First-principles data

Within DD-RSH-CAM with spin-orbit coupling, trigonal Zn5Te4Se (space group P3m1) is found to have a computed excess of the least direct gap over the band gap by DD-RSH-CAM of 0.00 eV.

Within r2SCAN+rVV10, monoclinic Hg8Cd3OsTe8S4 (space group Cm) is found to have a formation energy of -0.2 eV/atom.

Within r2SCAN, Zr4BN3 (space group Pm-3m) is found to have a density of 6.87 g/cm³, an energy above competing phases of 21 meV/atom, a cohesive energy of 7.08 eV/atom and a states at Fermi level of 0.30 per eV per atom.

Within r2SCAN, tetragonal BaCu4O4 (space group P4/nbm) is found to have a density of 5.68 g/cm³, an energy above competing phases of 66 meV/atom, a cohesive energy of 4.33 eV/atom and a states at Fermi level of 0.41 per eV per atom.